Cl incorporated on the C sublattice neighboring vanadium incorporated on the Si sublattice in 4H-SiC (4H polytype, charge +1, spin 3/2, on the quasi-cubic site of C and the quasi-cubic site of Si, about Cs symmetry, nucleus: Si with 3 C at 1.83 to 1.84 Å, 1 Cl at 2.55 Å and 2 Si at 2.61 to 2.63 Å, 4.05 Å from the atom with the most spin) was studied in HSE06 hybrid DFT (remark: the isotropic part lacks core polarization), where its isotropic ²⁹Si hyperfine coupling a equals -41.9 MHz and its axial ²⁹Si hyperfine coupling b (A∥ = a + 2b) equals -17.4 MHz. The Au_Si–Ga_Si complex in diamond cubic Si (charge 0, spin 1, about C3v symmetry, nucleus: Si with 3 Si at 2.34 to 2.37 Å and 1 Ga at 2.39 Å, 4.01 Å from the atom with the most spin, mean of 3 alike) was studied in PBEsol on HSE06 geometries (remark: the ground state is unsure; the isotropic part lacks core polarization), where its isotropic ²⁹Si hyperfine coupling a equals -5.92 MHz and its axial ²⁹Si hyperfine coupling b (A∥ = a + 2b) equals -2.12 MHz.